Simulation summary

a-HfO<sub>2</sub>, initially bare, with O swapped for 2 Cl at 2.5 nm⁻², recoil ejection of HfCl from the surface, outward normal kick, whole HfCl moiety with shared ligands, anchored by 3 Hf-O, 3 Hf-Cl and 1 Cl-Hf bonds, Hf 3.63 Å below the highest atom, 1.19 nm² cell, 0 K / r²SCAN (remark: a learned potential made the glass) / mean length of its Hf-O bonds to the surface (before the kick) 1.98 Å / mean length of its Hf-Cl bonds to the surface (before the kick) 2.78 Å / length of its Cl-Hf bond to the surface (before the kick) 2.62 Å / Hf-Cl bond length within the group (before the kick) 2.60 Å / total Bader charge of the group (before the kick) 1.86 e / Bader charge of the kicked Hf (before the kick) 2.52 e